crystal & symmetry & system & experiment & method & result \\
\hline
hafnium disulfide & P63mc & - & HfS2 (hexagonal, P-3m1): density = 6.03 g/cm³ (theoretical density) & DFT (PBE) & density 5.02 g/cm³; energy above competing phases -84 meV/atom; cohesive energy 5.75 eV/atom \\
BaPtSi3 & I4mm & - & - & DFT (PBE) & density 6.96 g/cm³; energy above competing phases -40 meV/atom; cohesive energy 4.84 eV/atom; states at Fermi level 0.34 per eV per atom \\
K3YIr2O9 & P63/mmc & - & - & r2SCAN meta-GGA & density 5.87 g/cm³; energy above competing phases 26 meV/atom; cohesive energy 4.76 eV/atom \\
ilmenite-type calcium metaplumbate & - & - & - & r2SCAN meta-GGA & density 6.78 g/cm³; energy above competing phases -20 meV/atom; cohesive energy 4.65 eV/atom \\
nickel oxide & P63/mmc & - & NiO (bunsenite, Fm-3m): density = 6.809 g/cm³ (X-ray density) & r²SCAN+U & density 6.76 g/cm³; energy above competing phases 21 meV/atom \\
cadmium indate & P4122 & - & CdIn2O4 (spinel, Fd-3m): density = 6.92 g/cm³ (powder) & r2SCAN meta-GGA & density 6.99 g/cm³; cohesive energy 4.09 eV/atom \\
AgSi2AsS6 & C2/c & - & - & r2SCAN meta-GGA & density 3.42 g/cm³; energy above competing phases 127 meV/atom; cohesive energy 3.68 eV/atom \\
monoclinic neodymium oxide & - & - & Nd2O3 (hexagonal, P-3m1): density = 7.28 g/cm³ (theoretical density) & r2SCAN meta-GGA & density 7.08 g/cm³ \\
KAgO & P63/mmc & - & KAgO (tetragonal, I-4): density = 4.04 g/cm³ (X-ray density) & r2SCAN meta-GGA & density 4.85 g/cm³; cohesive energy 2.77 eV/atom; states at Fermi level 0.027 per eV per atom \\
BaZn2Sn2 & P4/nmm & - & density = 6.63 g/cm³ (CaBe2Ge2 type, measured density) & r2SCAN meta-GGA & density 6.56 g/cm³; energy above competing phases -21 meV/atom; cohesive energy 2.77 eV/atom; states at Fermi level 0.25 per eV per atom \\
GaAlTe5 & I-4 & - & - & r2SCAN meta-GGA & density 5.28 g/cm³; energy above competing phases 4 meV/atom; cohesive energy 2.89 eV/atom \\
RhRuF6 & R-3 & - & - & r²SCAN+rVV10 & density 5.65 g/cm³; cohesive energy 4.09 eV/atom \\
MnPtSi & Pnma & spin polarisation off & - & r2SCAN meta-GGA & density 12.24 g/cm³; cohesive energy 4.74 eV/atom; states at Fermi level 0.81 per eV per atom \\
SbN2S2Cl5 & C2/m & - & - & r²SCAN+D4 & density 2.22 g/cm³; energy above competing phases 284 meV/atom \\
Ce2Mg3Co2 & Cmmm & - & - & r2SCAN meta-GGA & density 5.33 g/cm³; energy above competing phases 50 meV/atom; cohesive energy 3.29 eV/atom; states at Fermi level 0.54 per eV per atom \\
HgSe & I4/m & - & HgSe (F-43m): cohesive energy = 1.82 eV per atom (298 K); HgSe (tiemannite, F-43m): density = 8.239 g/cm³ (calculated from X-ray cell) & r²SCAN+rVV10 & density 7.45 g/cm³; energy above competing phases 99 meV/atom; cohesive energy 1.88 eV/atom \\
KNaCu4Te4 & P63/mmc & - & - & r2SCAN meta-GGA & density 5.50 g/cm³; energy above competing phases 31 meV/atom; cohesive energy 3.09 eV/atom; states at Fermi level 0.57 per eV per atom \\
RhAsS & Pca21 & - & RhAsS (pyrite type, Pa-3): density = 7.22 g/cm³ (298 K, X-ray density) & r2SCAN meta-GGA & density 7.11 g/cm³; energy above competing phases -176 meV/atom; cohesive energy 4.50 eV/atom \\
Na3MgHP2O8 & P-1 & - & - & r2SCAN meta-GGA & density 2.92 g/cm³; energy above competing phases -20 meV/atom; cohesive energy 4.88 eV/atom \\
thallium pertechnetate & I41/amd & - & - & r2SCAN meta-GGA & density 4.97 g/cm³; energy above competing phases 25 meV/atom; cohesive energy 4.73 eV/atom \\
PbSb2O6-type strontium metaantimonate & - & - & - & r2SCAN meta-GGA & density 5.42 g/cm³; cohesive energy 4.74 eV/atom \\
V5SiB2 & I4/mcm & - & - & r2SCAN meta-GGA & density 5.71 g/cm³; energy above competing phases -41 meV/atom; cohesive energy 5.81 eV/atom; states at Fermi level 0.42 per eV per atom \\
NpIr2Sn2 & P4/nmm & - & - & r2SCAN meta-GGA & density 13.37 g/cm³; energy above competing phases 103 meV/atom; cohesive energy 5.48 eV/atom; states at Fermi level 0.53 per eV per atom \\
Ag3VF6 & C2/m & - & - & r²SCAN+U & density 5.47 g/cm³; energy above competing phases 85 meV/atom \\